DFT results

alpha-Ta2C (space group #164), point defect Rh_Ta, 1/18 substitution; r2SCAN+rVV10; electronic DOS in a window of about ±0.4 eV centered on the Fermi energy 0.308 states/eV per atom
Ni8In2Bi (space group P4/mmm); r2SCAN+rVV10; electronic DOS in a window of about ±0.4 eV centered on the Fermi energy 0.889 states/eV per atom
Pd8TeSe (space group #5); PET-OMAD-S (machine-learned potential); bulk modulus B 158 GPa
Ti3Co2Cu3 (space group #189), point defect Pd_Cu, 1/9 substitution; TASK; electronic DOS in a window of about ±0.4 eV centered on the Fermi energy 0.557 states/eV per atom
Ba2SrLa4O9 (space group #146); MACE-MPA-0 (machine-learned potential); V/N 20 Å³ per atom
CsCaSbCl6(11-20) slab (space group #149), 3.5 Å thin film; HSE06; ionization energy 7.2 eV
TaW3S5Se3 (space group #156), neutral point defect Cu_i, cell size N_atoms = 36; r2SCAN+D3(BJ); electronic DOS in a window of about ±0.4 eV centered on the Fermi energy 0.193 states/eV per atom
Sc2Te3 (space group #2), neutral point defect Va_Te (site 1 of 6), 40-site supercell, μ_Sc at the Sc-rich limit; N12 (remark: doubtful: it includes the strain energy of another functional's geometry); formation energy E_f 1.2 eV